Computed values

Task: estimate the r2SCAN with half a core hole result for an O atom (neighbours Zn at 1.91 Å (which has 4 O), Zn at 1.98 Å (4 O), In at 2.20 Å (5 O), In at 2.39 Å (6 O); 2.67 Å from the defect) at an O vacancy (charge +2; the missing O was bonded to 3 In and 1 Zn; nearest metals In at 2.2 Å, In at 2.6 Å, Zn at 2.7 Å, In at 2.7 Å and In at 3.3 Å) in amorphous In-Ga-Zn-O (In:Ga:Zn = 2:1:1) (1 eV broadening, energy scale calibrated to ZnO's measured peak) (remark: such values missed their lab check; a learned potential made the glass; includes a lasting rearrangement of the glass).
Answer: rising-edge energy at 0.25 Mb in the O K-edge absorption spectrum 531.46 eV, O K-edge XAS centroid (528–548 eV) 538.49 eV, position of the 1st of 4 absorption peaks at the O K edge 534.4 eV, position of the 2nd of 4 oxygen K-edge absorption peaks 539.0 eV, energy position of peak 3 of 4 in the O K-edge absorption spectrum 544.3 eV and energy of the 4th of 4 peaks in the oxygen K-edge X-ray absorption spectrum 546.2 eV

Q: What does r2SCAN with half a core hole give for an O atom (neighbours Ga at 1.91 Å (which has 6 O), Zn at 1.99 Å (5 O), In at 2.10 Å (6 O)) in amorphous In-Ga-Zn oxide (In:Ga:Zn = 1:4:1) (defect-free, quenched sample 4, 1 eV broadening, energy scale calibrated to ZnO's measured peak) (remark: such values missed their lab check; a learned potential made the glass)?
A: The rising-edge energy at 0.25 Mb in the O K-edge absorption spectrum is 531.64 eV, the O K-edge XAS centroid (528–548 eV) is 538.92 eV, the position of the 1st of 4 absorption peaks at the O K edge is 534.2 eV, the position of the 2nd of 4 oxygen K-edge absorption peaks is 537.5 eV, the energy position of peak 3 of 4 in the O K-edge absorption spectrum is 540.9 eV and the energy of the 4th of 4 peaks in the oxygen K-edge X-ray absorption spectrum is 545.8 eV.

Q: What does LAK with a full core hole on r2SCAN geometries give for an O atom (neighbours Zn at 1.96 Å (which has 5 O), Zn at 1.97 Å (4 O), In at 2.13 Å (6 O), In at 2.25 Å (6 O)) in amorphous ternary oxide containing indium and zinc in a mole ratio of 1 to 2 (defect-free, quenched sample 5, 1 eV broadening, energy scale calibrated to ZnO's measured peak) (remark: such values missed their lab check; a learned potential made the glass)?
A: The rising-edge energy at 0.25 Mb in the O K-edge absorption spectrum is 531.79 eV, the O K-edge XAS centroid (528–548 eV) is 538.62 eV, the position of the 1st of 3 absorption peaks at the O K edge is 534.2 eV, the position of the 2nd of 3 oxygen K-edge absorption peaks is 536.4 eV and the energy position of peak 3 of 3 in the O K-edge absorption spectrum is 541.9 eV.

Q: What does r2SCAN with a full core hole give for an O atom (neighbours Zn at 1.91 Å (which has 4 O), Zn at 1.95 Å (4 O), Zn at 2.00 Å (4 O), Ga at 2.08 Å (5 O)) in amorphous ternary oxide containing gallium and zinc in a mole ratio of 1 to 5 (defect-free, quenched sample 1, 1 eV broadening, energy scale calibrated to ZnO's measured peak) (remark: such values missed their lab check; a learned potential made the glass)?
A: The rising-edge energy at 0.25 Mb in the O K-edge absorption spectrum is 532.28 eV, the O K-edge XAS centroid (528–548 eV) is 538.64 eV, the position of the 1st of 2 absorption peaks at the O K edge is 534.7 eV and the position of the 2nd of 2 oxygen K-edge absorption peaks is 537.8 eV.

Q: What does r2SCAN with half a core hole give for an O atom (neighbours Zn at 1.97 Å (which has 4 O), Zn at 2.07 Å (5 O), In at 2.13 Å (6 O), In at 2.29 Å (6 O)) in amorphous In-Ga-Zn-O (In:Ga:Zn = 1:1:2) (defect-free, quenched sample 8, 1 eV broadening, energy scale calibrated to ZnO's measured peak) (remark: such values missed their lab check; a learned potential made the glass)?
A: The rising-edge energy at 0.25 Mb in the O K-edge absorption spectrum is 531.64 eV, the O K-edge XAS centroid (528–548 eV) is 538.45 eV, the position of the 1st of 3 absorption peaks at the O K edge is 533.6 eV, the position of the 2nd of 3 oxygen K-edge absorption peaks is 538.2 eV and the energy position of peak 3 of 3 in the O K-edge absorption spectrum is 546.0 eV.

Task: estimate the r2SCAN with half a core hole result for an O atom (neighbours Ga at 1.87 Å (which has 4 O), In at 2.06 Å (7 O), In at 2.18 Å (6 O); 3.84 Å from the defect) at an O vacancy (charge 0; the missing O was bonded to 1 In and 2 Ga; nearest metals Ga at 1.5 Å, In at 1.5 Å, Ga at 2.5 Å, Ga at 3.3 Å and In at 3.4 Å) in amorphous ternary oxide containing indium and gallium in a mole ratio of 1 to 2 (1 eV broadening, energy scale calibrated to ZnO's measured peak) (remark: such values missed their lab check; a learned potential made the glass).
Answer: rising-edge energy at 0.25 Mb in the O K-edge absorption spectrum 532.36 eV, O K-edge XAS centroid (528–548 eV) 538.54 eV, position of the 1st of 3 absorption peaks at the O K edge 533.9 eV, position of the 2nd of 3 oxygen K-edge absorption peaks 536.4 eV and energy position of peak 3 of 3 in the O K-edge absorption spectrum 540.3 eV

Q: What does r2SCAN with a full core hole give for an O atom (neighbours Ga at 1.82 Å (which has 4 O), Ga at 1.94 Å (5 O), In at 2.16 Å (6 O)) in amorphous In-Ga oxide (In:Ga = 2:1) (defect-free, quenched sample 5, 1 eV broadening, energy scale calibrated to ZnO's measured peak) (remark: such values missed their lab check; a learned potential made the glass)?
A: The rising-edge energy at 0.25 Mb in the O K-edge absorption spectrum is 532.26 eV, the O K-edge XAS centroid (528–548 eV) is 538.75 eV, the position of the 1st of 3 absorption peaks at the O K edge is 534.5 eV, the position of the 2nd of 3 oxygen K-edge absorption peaks is 538.2 eV and the energy position of peak 3 of 3 in the O K-edge absorption spectrum is 546.3 eV.

Q: What does r2SCAN with a full core hole give for an O atom (of a hydroxyl; neighbours Ga at 1.96 Å (which has 5 O), Ga at 2.05 Å (6 O), Ga at 2.14 Å (5 O); H at 0.992 Å; 0.99 Å from the defect) at interstitial H (charge +1; as a hydroxyl; nearest metals Ga at 2.4 Å, Ga at 2.4 Å, Ga at 2.5 Å, Ga at 2.5 Å and Ga at 2.6 Å) in amorphous Ga2O3 (1 eV broadening, energy scale calibrated to ZnO's measured peak) (remark: such values missed their lab check; a learned potential made the glass)?
A: The rising-edge energy at 0.25 Mb in the O K-edge absorption spectrum is 534.37 eV, the O K-edge XAS centroid (528–548 eV) is 539.98 eV, the position of the 1st of 3 absorption peaks at the O K edge is 537.9 eV, the position of the 2nd of 3 oxygen K-edge absorption peaks is 541.0 eV and the energy position of peak 3 of 3 in the O K-edge absorption spectrum is 544.7 eV.

Q: What does LAK with a full core hole on r2SCAN geometries give for an O atom (neighbours Ga at 1.84 Å (which has 4 O), Ga at 1.97 Å (5 O), In at 2.09 Å (6 O)) in amorphous In-Ga-Zn-O (In:Ga:Zn = 2:3:1) (defect-free, quenched sample 8, 1 eV broadening, energy scale calibrated to ZnO's measured peak) (remark: such values missed their lab check; a learned potential made the glass)?
A: The rising-edge energy at 0.25 Mb in the O K-edge absorption spectrum is 532.33 eV, the O K-edge XAS centroid (528–548 eV) is 538.41 eV, the position of the 1st of 2 absorption peaks at the O K edge is 534.5 eV and the position of the 2nd of 2 oxygen K-edge absorption peaks is 539.0 eV.

Q: What does r2SCAN with a full core hole give for an O atom (neighbours Zn at 1.95 Å (which has 4 O), Zn at 2.01 Å (4 O), Zn at 2.02 Å (4 O), In at 2.28 Å (6 O)) in amorphous ternary oxide containing indium and zinc in a mole ratio of 1 to 3 (defect-free, quenched sample 5, 1 eV broadening, energy scale calibrated to ZnO's measured peak) (remark: such values missed their lab check; a learned potential made the glass)?
A: The rising-edge energy at 0.25 Mb in the O K-edge absorption spectrum is 531.94 eV, the O K-edge XAS centroid (528–548 eV) is 538.45 eV, the position of the 1st of 3 absorption peaks at the O K edge is 534.1 eV, the position of the 2nd of 3 oxygen K-edge absorption peaks is 537.6 eV and the energy position of peak 3 of 3 in the O K-edge absorption spectrum is 546.4 eV.

Task: estimate the r2SCAN with a full core hole result for the O atom (of those within 4 Å) whose 1s level changes most at an O vacancy (charge 0) in amorphous In-Ga-Zn-O (In:Ga:Zn = 3:1:1) (remark: such values missed their lab check; a learned potential made the glass; some sites may ionize in a larger cell; some sites aren't minima in HSE06; some sites include a lasting rearrangement of the glass).
Answer: ⟨E_onset⟩ of the O K edge (mean of 6 sites coordinated to 3 In, σ_abs = 0.25 Mb, broadening 1 eV, aligned to exp. ZnO peak) 530.68 eV, O K-edge absorption onset averaged over the 4 sites bonded to 3 In and 1 Ga (0.25 Mb threshold, 1 eV broadening, calibrated to the measured ZnO peak) 531.74 eV, site-averaged O K-edge XANES onset energy (3 sites with 1 In, 1 Ga, and 2 Zn nearest neighbors, 0.25 Mb cross-section criterion, 1 eV broadening, energy scale aligned with the measured ZnO peak) 532.07 eV, normalized first moment of the O K-edge absorption spectrum over 528–548 eV (1 eV broadening, calibrated to the measured ZnO peak, 31-site average) 538.41 eV, normalized first moment of the O K-edge XAS over 528–548 eV (1 eV broadening, energy axis aligned to the experimental ZnO peak, lowest of 31 sites) 537.86 eV and O K-edge XANES centroid energy (max. of 31 sites, range 528–548 eV, broadening 1 eV, calibrated to the expt. ZnO peak) 538.88 eV

Task: estimate the r2SCAN with a full core hole result for an O atom (neighbours Ga at 1.83 Å (which has 4 O), Zn at 1.86 Å (4 O), In at 2.17 Å (6 O); 2.95 Å from the defect) at an O vacancy (charge 0; the missing O was bonded to 2 In and 1 Zn; nearest metals In at 1.6 Å, In at 2.3 Å, Ga at 2.8 Å, Zn at 2.9 Å and Ga at 3.4 Å) in amorphous In-Ga-Zn oxide (In:Ga:Zn = 3:2:1) (1 eV broadening, energy scale calibrated to ZnO's measured peak) (remark: such values missed their lab check; a learned potential made the glass).
Answer: rising-edge energy at 0.25 Mb in the O K-edge absorption spectrum 532.23 eV, O K-edge XAS centroid (528–548 eV) 538.52 eV, position of the 1st of 4 absorption peaks at the O K edge 534.5 eV, position of the 2nd of 4 oxygen K-edge absorption peaks 538.2 eV, energy position of peak 3 of 4 in the O K-edge absorption spectrum 542.5 eV and energy of the 4th of 4 peaks in the oxygen K-edge X-ray absorption spectrum 546.1 eV